Compound  Symmetry  Case  Theory  Computed band gap [eV]  lab value
trigonal VZnC  P-3, trigonal  -  DFT (r2SCAN)  0.00  -
orthorhombic LiCd2InTe4  Pmn21, orthorhombic  -  hybrid DFT (HSE06)  1.98  -
orthorhombic SrTiO2  Cmcm, orthorhombic  -  r2SCAN+U  0.64  -
monoclinic CaBiO(PO4)  P21/c, monoclinic  -  hybrid DFT (HSE06)  5.39  -
Bi2SnS5  Pbam  -  r2SCAN+rVV10  0.53  -
cubic BN  -  -  DFT (r2SCAN)  4.97  band gap 6.0 eV (cubic (zincblende), indirect)
orthorhombic MgMn4Ge3  Cmmm, orthorhombic  -  DFT (r2SCAN)  0.00  -
Cu2NiIn  Cmcm  -  DFT (r2SCAN)  0.00  -
trigonal Na2GaNb2N5  P3m1, trigonal  -  hybrid DFT (HSE06)  1.34  -
orthorhombic CaCr2S4  Pnma, orthorhombic  -  DFT (r2SCAN)  1.41  -
Ba3Mg4Cd2Bi6  C2/m  -  DFT (r2SCAN)  0.64  -
tetragonal BaCoO2  I-42d, tetragonal  -  DFT (r2SCAN)  1.44  -
cubic Ba3SrSc2Os2O12  Pn-3m, cubic  -  hybrid DFT (HSE06)  1.67  -
rhombohedral Sc2Se3  R-3c, rhombohedral  -  r2SCAN+rVV10  1.42  Sc2Se3 (Fddd): band gap 2.13 eV
monoclinic AuInGa2O6  C2/m, monoclinic  -  DFT (r2SCAN)  1.25  -
orthorhombic Fe2O(AsF6)4  Pmc21, orthorhombic  -  r2SCAN+U+rVV10  3.56  -
triclinic Al2V2O7  P-1, triclinic  -  hybrid DFT (HSE06)  2.42  -
Ti8OsCu2Te  P2/c  -  HSE06+D3  0.00  -
orthorhombic SrZr3CS5  Amm2, orthorhombic  -  DFT (r2SCAN)  0.00  -
CsPbBSe3  P213  -  hybrid DFT (HSE06)  3.01  -
trigonal ZrTa3Fe7Co  P3m1, trigonal  -  DFT-PBEsol  0.00  -
Mg5B4  P-6m2  -  DFT (r2SCAN)  0.00  -
tetragonal CsFeO2  I-42d, tetragonal  -  hybrid DFT (HSE06)  4.82  -
cubic AgSbS2  Fd-3m, cubic  -  hybrid DFT (HSE06)  0.92  AgSbS2 (phase not stated): band gap 1.72 eV
Sn2Ge  P-3  -  DFT (r2SCAN)  0.00  -
rhombohedral ZrSnO3  R-3c, rhombohedral  -  r2SCAN+rVV10  2.30  -
tetragonal V2Se  P4/nmm, tetragonal  -  r2SCAN+rVV10  0.00  -
rhombohedral BaLaCoRuO6  R3, rhombohedral  -  r2SCAN+U  1.31  -
orthorhombic Zr5W9B9  Cmcm, orthorhombic  spin-unpolarized  DFT (r2SCAN)  0.00  -
tetragonal BaCrSb  P4/nmm, tetragonal  -  hybrid DFT (HSE06)  0.14  -
hexagonal Mn3Ru3GaGe  P-6m2, hexagonal  -  DFT (r2SCAN)  0.00  -
CoAl2TiO6  P63mc  -  r2SCAN+U  2.98  -